First-principles data

rhombohedral LaCo3B4O12 (R32, No. 155), (0001) biaxial strain, ε = +3% by PBEsol → unit-cell parameter a 9.623 Å, lattice parameter c 7.080 Å, crystal density 4.833 g cm⁻³, average nearest-neighbor distance 1.518 Å, shortest bond length from B to its first coordination sphere 1.373 Å, maximum distance from B to its first-shell neighbors 1.423 Å
Fe3Co4Ni2Si3 (P-3m1) by PBE → unit-cell parameter a 3.973 Å, lattice parameter c 9.789 Å, crystal density 7.506 g cm⁻³, average nearest-neighbor distance 2.418 Å
hexagonal cadmium(II) selenide by LDA → unit-cell parameter a 4.260 Å, lattice parameter c 6.960 Å, crystal density 5.812 g cm⁻³, average nearest-neighbor distance 2.608 Å, shortest bond length from Se to its first coordination sphere 2.608 Å, maximum distance from Se to its first-shell neighbors 2.612 Å; vs measured: a = 4.3, c = 7.02 Å (hexagonal, single crystal), density = 5684 kg/m³ (hexagonal, single crystal, 298 K)
orthorhombic TaMo2ReS8 (Pmm2, No. 25), (010) biaxial strain, ε = -1.5% by r²SCAN+D3(BJ) → unit-cell parameter a 3.134 Å, b 12.43 Å, lattice parameter c 5.432 Å, crystal density 6.398 g cm⁻³, average nearest-neighbor distance 2.391 Å, shortest bond length from S to its first coordination sphere 2.384 Å
orthorhombic Sn2S3Se (Ima2, No. 46) by PBE → unit-cell parameter a 7.606 Å, b 10.64 Å, lattice parameter c 7.478 Å, crystal density 4.528 g cm⁻³, average nearest-neighbor distance 2.621 Å, shortest bond length from Sn to its first coordination sphere 2.599 Å
tetragonal lanthanum oxide chloride (P4/nmm, No. 129) by PBE → unit-cell parameter a 4.129 Å, lattice parameter c 6.986 Å, crystal density 5.307 g cm⁻³, average nearest-neighbor distance 2.661 Å; vs measured: a = 4.11, c = 6.86 Å (PbFCl type), density = 5.41 g/cm³
monoclinic HfCoNi2Si4 (Pm, No. 6), uniaxial strain ∥ [100]: +1.6% by PBE → unit-cell parameter a 5.095 Å, b 3.390 Å, lattice parameter c 6.647 Å, crystal density 7.018 g cm⁻³, average nearest-neighbor distance 2.352 Å, shortest bond length from Hf to its first coordination sphere 2.728 Å
monoclinic GaAl4Sb5 (Cm, No. 8), (100) biaxial strain, ε = +1.2% by PBE → unit-cell parameter a 14.60 Å, b 4.464 Å, lattice parameter c 10.91 Å, crystal density 4.251 g cm⁻³, average nearest-neighbor distance 2.702 Å, shortest bond length from Sb to its first coordination sphere 2.698 Å
hexagonal thorium monosilicide (P6_3/mmc, No. 194), uniaxial strain ∥ [0001]: +1.5% by PBEsol → unit-cell parameter a 5.017 Å, lattice parameter c 6.035 Å, crystal density 6.567 g cm⁻³, average nearest-neighbor distance 2.897 Å, shortest bond length from Th to its first coordination sphere 2.897 Å, maximum distance from Th to its first-shell neighbors 3.017 Å; vs measured: unstrained ThSi (B27, Pnma): density = 9.03 g/cm³ (calculated from lattice constants, X-ray)
ScTaO2 (Pnnm) by PBEsol → unit-cell parameter a 4.942 Å, b 6.088 Å, lattice parameter c 2.831 Å, crystal density 10.06 g cm⁻³, average nearest-neighbor distance 2.234 Å, shortest bond length from O to its first coordination sphere 2.234 Å
FeAlTiO5 (Cmc21) by PBE+U → unit-cell parameter a 3.741 Å, b 9.759 Å, lattice parameter c 9.745 Å
L11 PtCu (R-3m), at 9 GPa by PBEsol → unit-cell parameter a 2.666 Å, lattice parameter c 12.60 Å, crystal density 16.61 g cm⁻³, average nearest-neighbor distance 2.604 Å, shortest bond length from Pt to its first coordination sphere 2.604 Å, maximum distance from Pt to its first-shell neighbors 2.666 Å; vs measured: PtCu (L1_1 (rhombohedral, ordered), R-3m) at ambient pressure: a = 2.7, c = 12.9 Å; PtCu (rhombohedral mineral, R-3m) at ambient pressure: density = 15.63 g/cm³ (calculated from X-ray cell)
monoclinic Pd2Se3S (P2_1, No. 4), uniaxial strain ∥ [010]: +0.5% by rev-vdW-DF2 → unit-cell parameter a 5.783 Å, b 5.904 Å, lattice parameter c 7.319 Å, crystal density 6.403 g cm⁻³, average nearest-neighbor distance 2.359 Å, shortest bond length from S to its first coordination sphere 2.281 Å
SnSi4Ge5 (R3m), +0.8% uniaxial strain along [0001] by PBEsol → unit-cell parameter a 3.984 Å, lattice parameter c 49.49 Å, crystal density 4.351 g cm⁻³, average nearest-neighbor distance 2.423 Å, shortest bond length from Sn to its first coordination sphere 2.546 Å, maximum distance from Sn to its first-shell neighbors 2.649 Å
NbN (Fm-3m) by PBEsol → unit-cell parameter a 4.382 Å, crystal density 8.438 g cm⁻³, average nearest-neighbor distance 2.191 Å; vs measured: a = 4.4 Å (fcc), density = 8.43 g/cm³ (B1 (NaCl))
ScAlN2 (P4/mmm), +2% biaxial strain in the (110) plane by PBE → unit-cell parameter a 3.075 Å, lattice parameter c 4.439 Å, crystal density 3.957 g cm⁻³, average nearest-neighbor distance 2.139 Å, shortest bond length from N to its first coordination sphere 2.139 Å, maximum distance from N to its first-shell neighbors 2.219 Å